Simulation summary

LiO3Ta (space group No. 99) by r²SCAN => ab-plane effective electron mass 0.34 mₑ, conduction-band effective mass along c 26 mₑ